Calculated properties

CdZn2SSe2 (I-4m2), neutral Se vacancy, 30-atom cell, from the pure elements | DFT-PBEsol | formation energy: 2.51 eV
AlZnY₂ (Amm2, no. 38), Li substituting for Zn, sublattice concentration 1/6 | r2SCAN+SOC (remark: doubtful: it includes the strain energy of another functional's geometry) | substitution energy: 1.09 eV